DFT results

## Si3Ge (P-4m2) with P on 1.56% of the Ge sites (1.9×10²⁰ cm⁻³), ordered alloy, periodic array of neutral dopants, at the undoped r2SCAN lattice, no spin-orbit coupling
LAK on r2SCAN geometries results
remark: not checked against measurements
Fermi energy referenced to the CBM (RBA, dopant-free host, same electron density): 0.202 eV
DOS(E<sub>F</sub>) of the pristine host under equivalent rigid-band electron doping: 2.4e+21 per eV per cm³

## fluorine-doped SnO<sub>2</sub> (P42/mnm) with [F_O] = 8.6×10²⁰ cm⁻³ (1.56% of that sublattice), regularly spaced neutral dopants, constrained to the pristine r2SCAN cell, no SO coupling
HSE06 on r2SCAN geometries results
remark: not checked against measurements
E<sub>F</sub> − E<sub>CBM</sub> of the pure host at equal electron concentration with a homogeneous compensating background charge: 1.159 eV

## GaN (P63mc) at a doping level of 1.2×10²¹ cm⁻³ (2.78% substitution of Ga by Si), regularly spaced neutral dopants, constrained to the pristine r2SCAN cell, no SO coupling
LAK on r2SCAN geometries results
remark: not checked against measurements
E<sub>F</sub> − E<sub>CBM</sub> of the pure host at equal electron concentration with a homogeneous compensating background charge: 1.304 eV

## InP (space group F-43m) doped with 7.3×10²⁰ cm⁻³ Se occupying 3.7% of the P sublattice, without spin-orbit coupling, r2SCAN+rVV10 cell size and shape kept as before doping, periodically spaced neutral dopants
LAK on r2SCAN geometries results
remark: not checked against measurements; the Fermi level is uncertain; the sampled k-points may miss some valleys
E<sub>F</sub> relative to the CB edge: 0.877 eV

## cubic In<sub>2</sub>O<sub>3</sub> (space group Ia-3) in which W replaces 3.12% of the In atoms (9.5×10²⁰ cm⁻³), neutral dopants periodically arranged on sites of symmetry 2 with 6-fold oxygen coordination, undoped lattice constants from r2SCAN, SOC omitted
LAK on r2SCAN geometries results
remark: not checked against measurements; another form is close in energy, and other methods may prefer it
Fermi energy referenced to the CBM (RBA, dopant-free host, same electron density): 1.172 eV
DOS(E<sub>F</sub>) of the pristine host under equivalent rigid-band electron doping: 1.6e+21 per eV per cm³

## InGaZnO4 (R3m) with Nb on 25% of the Ga sites (3.1×10²¹ cm⁻³), crystal with Ga and Zn in separate layers, periodic array of neutral dopants, at the undoped r2SCAN lattice, site symmetry m, no spin-orbit coupling
LAK on r2SCAN geometries results
remark: not checked against measurements; another form is close in energy, and other methods may prefer it; dopant states pin the Fermi level, so the carrier count is an estimate
Fermi energy referenced to the CBM (RBA, dopant-free host, same electron density): 1.667 eV
DOS(E<sub>F</sub>) of the pristine host under equivalent rigid-band electron doping: 2.6e+21 per eV per cm³

## arsenic-doped 4H-SiC (P6_3mc) containing 1.0×10²¹ cm⁻³ of substitutional As_C (2.08% of that sublattice), ordered neutral h-site dopants, 4 Si neighbors, undoped-host lattice (r2SCAN), site sym. 3m, w/o SOC
TASK on r2SCAN geometries results
remark: not checked against measurements; another form is close in energy, and other methods may prefer it; the Fermi level is uncertain
E<sub>F</sub> relative to the CB edge: 0.353 eV

## F-43m 3C-SiC with Te impurities filling 6.25% of the Si sites (N_Te = 3.0×10²¹ cm⁻³), regularly spaced neutral dopants, constrained to the pristine r2SCAN cell, no SO coupling
DFT (r2SCAN) results
remark: not checked against measurements; the Fermi level is uncertain
E<sub>F</sub> relative to the CB edge: 1.313 eV

## InGaZnO4 (R3m) with F on 6.25% of the O sites (3.1×10²¹ cm⁻³), crystal with Ga and Zn in separate layers, periodic array of neutral dopants, site beside 1 Ga and 3 Zn, at the undoped r2SCAN lattice, site symmetry 3m, no spin-orbit coupling
LAK on r2SCAN geometries results
remark: not checked against measurements; another form is close in energy, and other methods may prefer it
E<sub>F</sub> relative to the CB edge: 1.938 eV

## ZnO (P63mc) at a doping level of 1.2×10²¹ cm⁻³ (2.78% substitution of O by F), regularly spaced neutral dopants, constrained to the pristine r2SCAN cell, no SO coupling
LAK on r2SCAN geometries results
remark: not checked against measurements
E<sub>F</sub> − E<sub>CBM</sub> of the pure host at equal electron concentration with a homogeneous compensating background charge: 1.185 eV

## ZnO (P63mc) at a doping level of 1.2×10²¹ cm⁻³ (2.78% substitution of O by I), regularly spaced neutral dopants, constrained to the pristine r2SCAN cell, no SO coupling
TASK on r2SCAN geometries results
remark: not checked against measurements
E<sub>F</sub> − E<sub>CBM</sub> of the pure host at equal electron concentration with a homogeneous compensating background charge: 1.150 eV

## diamond-structure Si (Fd-3m) in which Sb replaces 1.56% of the atoms (N_Sb = 7.7×10²⁰ cm⁻³), regularly spaced neutral dopants, constrained to the pristine r2SCAN cell, no SO coupling
HSE06 on r2SCAN geometries results
remark: not checked against measurements
E<sub>F</sub> − E<sub>CBM</sub> of the pure host at equal electron concentration with a homogeneous compensating background charge: 0.245 eV